Calculated properties

r2SCAN meta-GGA run on (100) La2Ni21B6 surface in Fm-3m finished: surface energy σ = 1.81 J m⁻²
r2SCAN meta-GGA run on (001) CuGa2Te4 surface in I-42m finished: surface energy σ = 0.22 J m⁻²
r2SCAN meta-GGA run on (012) SmBi3O4Cl4 surface in Pmm2 finished: surface energy σ = 0.37 J m⁻²
r2SCAN meta-GGA run on (013) SrAu2As4 surface in Fddd finished: surface energy σ = 0.52 J m⁻²